Compound & System & Functional & Remark & Result \\
\hline
the aqueous equilibrium [Ni(NH2OH)2(H2O)4]²⁺ + NH2OH ⇌ [Ni(NH2OH)3(H2O)3]²⁺ + H2O & ligand, in any protonation state: hydroxylamine & ωB97M-V/C-PCM//B3LYP-D4 with no outer waters & the same calculation in ωB97M-V/SMD missed its lab check & lg K for complex formation at 25 °C 2.0 \\
the aqueous equilibrium [Sn(H2O)5]²⁺ + Cl⁻ ⇌ [SnCl(H2O)3]⁺ + 2 H2O & - & ωB97M-V/SMD//B3LYP-D4 with no outer waters & this method missed its lab check; the method's mean absolute error on like measurements is 8.1 log units & lg K for complex formation at 25 °C 13.0; ΔG°_rxn(25 °C) -74.4 kJ/mol \\
the aqueous equilibrium [Ni(C3H4N2)(H2O)5]²⁺ + C3H4N2 ⇌ [Ni(C3H4N2)2(H2O)4]²⁺ + H2O & ligand, in any protonation state: pyrazole & PBE0-D3(BJ)/SMD//B3LYP-D4 with 12 explicit outer waters & the same calculation in ωB97M-V/SMD missed its lab check; the method's mean absolute error on like measurements is 2.2 log units & lg K for complex formation at 25 °C 2.3 \\
binding of the C₆H₄N₃⁻ anion to [Mn(H₂O)₆]²⁺ yielding [Mn(C₆H₄N₃)(H₂O)₅]⁺ + H₂O in water & ligand, in any protonation state: benzotriazole & ωB97M-V/C-PCM//B3LYP-D4 with no outer waters & the same calculation in ωB97M-V/SMD missed its lab check; a structure keeps a stray imaginary mode & lg K for complex formation at 25 °C 8.0 \\